crystal & symmetry & theory & computed band-gap energy [eV] \\
\hline
Cd4HgS3Se2 & Imm2 & r2SCAN meta-GGA & 0.86 \\